* Mn6TiO12 (P-1): r²SCAN+U valence-band effective DOS at 300 K 2.1e+20 cm^-3, valence-band separation E_v1 − E_v2 within the VBM spin channel 0.10 eV, ΔE to VB top of opposite spin 0.96 eV
* YScZn2 (P4/mmm): r²SCAN yttrium electric field gradient (V_zz) -1.12 ×10²¹ V/m², η of the EFG at Y 0.00, scandium electric field gradient (V_zz) 0.26 ×10²¹ V/m², η of the EFG at Sc 0.00, Sc quadrupolar coupling constant C_Q (absolute value) 1.36 MHz, highest nuclear quadrupole resonance frequency of scandium 0.292 MHz
* BaPd2GeSe4 (I-42m): r²SCAN+rVV10 D(E_F) 0.20 per eV per atom
* Cs3GaS3 (C2/m): r²SCAN+rVV10 VB1–VB2 splitting 0.00 eV